Formula, System, Theory, Remark, Result
freestanding (101)-oriented tetragonal ZrO2 (P42/nmc) thin film with a thickness of 6 cation layers, "indexed to lattice parameters 3.6, 3.6 and 5.2 Å, clean slab, each 45 Å² surface cell containing 1 O vacancy and 2 Lu on outermost-layer Zr sites", r²SCAN+rVV10, not checked against measurements, "average bond-vector change from doping in cation layer 1, counting from the doped side 0.47 angstrom; average bond-vector change from doping in cation layer 2, counting from the doped side 0.23 angstrom; average bond-vector change from doping in cation layer 3, counting from the doped side 0.06 angstrom; average bond-vector change from doping in cation layer 4, counting from the doped side 0.02 angstrom; average bond-vector change from doping in cation layer 5, counting from the doped side 0.02 angstrom; average bond-vector change from doping in cation layer 6, counting from the doped side 0.05 angstrom"
"substrate-free ZrO2 film 6 cation layers thick, cut parallel to the (001) plane of the antipolar Pbca crystal", "indices referred to a 10.1 × 5.3 × 5.1 Å cell, clean surfaces, 2 Gd substituting for Zr and 1 O vacancy per 53 Å² surface cell, dopants in the second cation layer from the surface", r²SCAN+rVV10, not checked against measurements, "average bond-vector change from doping in cation layer 1, counting from the doped side 0.94 angstrom; average bond-vector change from doping in cation layer 2, counting from the doped side 0.90 angstrom; average bond-vector change from doping in cation layer 3, counting from the doped side 0.37 angstrom; average bond-vector change from doping in cation layer 4, counting from the doped side 0.06 angstrom; average bond-vector change from doping in cation layer 5, counting from the doped side 0.02 angstrom; average bond-vector change from doping in cation layer 6, counting from the doped side 0.02 angstrom"
"freestanding (0001)-oriented film of wurtzite AlN (P63mc, 7 cation layers thick)", "2×2 cell, 3 pairs of OH⁻ (+ face) and H⁺ (− face), 1 Al → Lu per 33 Å² cell, dopants mid-film in the middle layers", r²SCAN+rVV10, not checked against measurements, "layer-resolved mean bond-vector change on doping, cation layer 1 from the positive polar surface 0.01 angstrom; layer-resolved mean bond-vector change on doping, cation layer 2 from the positive polar surface 0.03 angstrom; layer-resolved mean bond-vector change on doping, cation layer 3 from the positive polar surface 0.08 angstrom; layer-resolved mean bond-vector change on doping, cation layer 4 from the positive polar surface 0.12 angstrom; layer-resolved mean bond-vector change on doping, cation layer 5 from the positive polar surface 0.05 angstrom; layer-resolved mean bond-vector change on doping, cation layer 6 from the positive polar surface 0.01 angstrom"
Pca2_1 ZrO2 (001) slab in vacuum (6 cation layers), "polarization axis c, 1×2 in-plane supercell with 2 OH⁻ bound to the positively poled face and 2 H⁺ to the negatively poled face, 1 Ce replacing Zr per 53 Å² in the latter's outermost cation layer", r²SCAN+rVV10, not checked against measurements, "layer-resolved mean bond-vector change on doping, cation layer 1 from the positive polar surface 0.00 angstrom; layer-resolved mean bond-vector change on doping, cation layer 2 from the positive polar surface 0.01 angstrom; layer-resolved mean bond-vector change on doping, cation layer 3 from the positive polar surface 0.02 angstrom; layer-resolved mean bond-vector change on doping, cation layer 4 from the positive polar surface 0.05 angstrom; layer-resolved mean bond-vector change on doping, cation layer 5 from the positive polar surface 0.21 angstrom; layer-resolved mean bond-vector change on doping, cation layer 6 from the positive polar surface 0.33 angstrom"
a free-standing (101) film of 6 cation layers cut from tetragonal (P42/nmc) HfO2, "indexed on a 3.6 × 3.6 × 5.2 Å cell, bare, doped with 1 N for O and 1 F for O per 45 Å² cell, dopants in the outermost cation layer", r²SCAN+rVV10, not checked against measurements; the doped film is only metastable, "average bond-vector change from doping in cation layer 1, counting from the doped side 0.22 angstrom; average bond-vector change from doping in cation layer 2, counting from the doped side 0.08 angstrom; average bond-vector change from doping in cation layer 3, counting from the doped side 0.02 angstrom; average bond-vector change from doping in cation layer 4, counting from the doped side 0.01 angstrom; average bond-vector change from doping in cation layer 5, counting from the doped side 0.00 angstrom; average bond-vector change from doping in cation layer 6, counting from the doped side 0.01 angstrom"
a free-standing (100) film of 7 cation layers cut from rock salt (Fm-3m) MgO, "3×3 cell, bare, doped with 1 Zn for Mg per 79 Å² cell, dopants in the middle layers", r²SCAN+rVV10, not checked against measurements, "mean Δ bond vector, doped vs undoped, cation layer 1 from the surface, symmetrized over both faces 0.00 angstrom; mean Δ bond vector, doped vs undoped, cation layer 2 from the surface, symmetrized over both faces 0.00 angstrom; mean Δ bond vector, doped vs undoped, cation layer 3 from the surface, symmetrized over both faces 0.01 angstrom; mean Δ bond vector, doped vs undoped, cation layer 4 from the surface, symmetrized over both faces 0.01 angstrom"